Crystal & Space group & Case & Method & Remark & Result \\
\hline
Rb$_{2}$IrClBr$_{5}$ & I4mm & - & DFT (LDA) & doubtful: the smearing may have much effect on the result & magnetic moment per atom 0.00 μB/atom \\
Ti$_{4}$Ru$_{5}$Ge (titanium ruthenium germanide) & P4/mmm & (110) facet, slab thickness = 8.6 Å & HISS & - & work function Φ 4.64 eV \\
La-Zn-In compound LaZnIn & P31m & zinc-site cadmium (next to 3 In and 6 La), substituted fraction x = 1/9 & DFT-r2SCAN & - & DOS within ~0.4 eV of E$_{F}$ 0.630 states/eV per atom \\
PdCu4Sb & F-43m & neutral Sb-on-Cu antisite, 24-atom cell, from the pure elements & DFT-HSE06 & doubtful: it includes the strain energy of another functional's geometry & ΔE$_{f}$ 0.19 eV \\
CdCrF6 & R-3 & Ag substituting for Cd, 1 in 4 & mTASK & - & net spin magnetization integrated over the cell 7 Bohr magnetons; largest atomic spin magnetic moment 2.137 Bohr magnetons \\
ZrNi$_{2}$Ge$_{3}$ (zirconium nickel germanide) & I4/mmm & germanium-site tin (7-fold site), substituted fraction x = 1/12 & DFT-r2SCAN & - & DOS within ~0.4 eV of E$_{F}$ 0.379 states/eV per atom \\
2H-TaSe$_{2}$ & P6$_{3}$/mmc & tantalum-site hafnium, substituted fraction x = 1/8 & PET-OMAD-S (machine-learned potential) & doubtful: it includes the strain energy of another functional's geometry & substitution energy E$_{sub}$ -0.56 eV \\
Ca-Rh compound Ca$_{3}$Rh & Pnma & - & SevenNet-l3i5 (machine-learned potential) & - & mean atomic volume 30.2 Å3/atom \\
V2Pd2C & R-3m & neutral Pd vacancy, 35-atom cell & DFT-HSE06 & - & DOS within ~0.4 eV of E$_{F}$ 0.644 states/eV per atom \\
Ca-Ru-Zn compound Ca$_{2}$RuZn$_{3}$ & R-3m & neutral calcium-on-ruthenium antisite defect, 24-site supercell & DFT-r2SCAN & - & DOS within ~0.4 eV of E$_{F}$ 0.529 states/eV per atom \\
L12 Ni$_{3}$Fe & Pm-3m & nickel-site copper, substituted fraction x = 1/24 & DFT-r2SCAN & - & DOS within ~0.4 eV of E$_{F}$ 0.606 states/eV per atom; DOS spin polarization near E$_{F}$ -56.51 %; net spin magnetization integrated over the cell 41.31 Bohr magnetons; largest atomic spin magnetic moment 3.209 Bohr magnetons \\
Rh-Pt-Al compound RhPt$_{4}$Al$_{5}$ & P4/m & (110) facet, slab thickness = 9.5 Å & DFT-PBEsol & - & work function Φ 4.59 eV \\
In7GaSe8 & - & neutral In vacancy (site 3 of 3) in a sheet, 32-atom cell & DFT-HSE06 & - & calculated max. energy gap near E$_{F}$ 1.259 eV; calculated highest occupied to lowest unoccupied eigenvalue gap 0.000 eV \\
Ni-Co-Pd-Pt compound Ni$_{4}$Co$_{8}$PdPt$_{3}$ & P3m1 & - & DFT-r2SCAN & - & DOS within ~0.4 eV of E$_{F}$ 0.835 states/eV per atom; DOS spin polarization near E$_{F}$ -67.51 %; largest atomic spin magnetic moment 1.945 Bohr magnetons \\
Pu-Zn-Ga compound Pu$_{2}$Zn$_{3}$Ga & R-3m & - & TM & - & magnetic moment per atom 1.81 μB/atom \\
Ga4N3P & Pm & C substituting for N (site 3 of 3), 1 in 12 & SevenNet-0+D3(BJ) (machine-learned potential) & - & substitution energy E$_{sub}$ 1.41 eV \\